Simulation summary

formula, symmetry, case, theory, remark, result
orthorhombic CoIr5La2Rh4, "Immm, No. 71", -, DFT-PBEsol, -, magnetization M 0.12 μB per atom
hexagonal AuBaMg, "P-6m2, No. 187", "lanthanum-for-barium substitution, 1 in every 8 substituted", DFT-HSE06, -, electronic DOS in a window of about ±0.4 eV centered on the Fermi energy 0.672 states/eV per atom
monoclinic Nb6Ti2Zr, "C2/m, No. 12", "(110) face, 8.3 Å thin film", HSE12s+SOC, -, electronic DOS in a window of about ±0.2 eV centered on the Fermi energy 0.963 states/eV per atom
orthorhombic Ge2HfO8Sn, "Imm2, No. 44", "neutral antisite hafnium on the germanium sublattice (site 1 of 2), 36-atom simulation cell, with respect to the elemental phases", DFT-HSE06, doubtful: it includes the strain energy of another functional's geometry, formation energy E_f -5.81 eV
MgCd2Hg2Te5, Imm2, "(010) surface, 9.2 Å film", optB88-vdW, -, EA 4.08 eV
monoclinic Ta2Te4Ti, "C2/m, No. 12", "(110) face, 3.5 Å thin film", DFT-PBEsol, -, calculated bandgap 0.00 eV
B2 SmTl, -, "(110) face, 8.2 Å thin film", DFT-PBEsol, -, surface energy γ 0.70 J/m^2
hexagonal AsC2SnTa4, "P-6m2, No. 187", "(11-20) face, 4.9 Å thin film", HISS, doubtful: it includes the strain energy of another functional's geometry, surface energy γ 2.33 J/m^2
hexagonal AlCo3Sc2, "P63/mmc, No. 194", "(10-10) face, 4.3 Å thin film", DFT-HSE06, -, electronic DOS in a window of about ±0.2 eV centered on the Fermi energy 0.396 states/eV per atom; near-EF spin polarization 9.43 %; largest atomic spin magnetic moment 1.906 Bohr magnetons
Mg4Au3In, R-3m, "(10-10) surface, 5.4 Å film", DFT-r2SCAN, "doubtful: the cells may differ in a second way, such as a distortion that only some of them made, so their differences needn't come from the stated change", electronic DOS in a window of about ±0.2 eV centered on the Fermi energy 0.384 states/eV per atom
hexagonal Se2SnZn, "P63mc, No. 186", "nanosheet, N = 2 layers", r2SCAN+D3(BJ), doubtful, ionization potential (IP) 6.45 eV
Cu3PS4, Pmn21, "Cr substituting for Cu (site 1 of 2), 8.33% Cr", DFT-HSE06, -, lattice constant a 7.370 Å; length of lattice vector b 6.338 Å; cell length c 6.104 Å; average distance from the impurity site to the 4 nearest atoms 2.458 Å; lattice volume change on a per-atom basis 1.276 %
tetragonal ordered AlZrTe0.25Se0.75, "I4mm, No. 107", -, DFT-r2SCAN, -, atomic volume 21.4 Å3/atom
Sr3Bi2, P-3m1, "(11-20) surface, 5.6 Å film", r2SCAN+SOC, -, calculated bandgap 0.46 eV
tetragonal Ca2Ge3InIr4, "P-4m2, No. 115", -, DFT-PBEsol, -, C33 209.1 GPa; C44 35.35 GPa; Hill-averaged Poisson ratio 0.369
orthorhombic Cu2Lu3MgRh3, "Amm2, No. 38", -, BEEF-vdW, doubtful: it includes the strain energy of another functional's geometry, heat of formation -0.57 eV per atom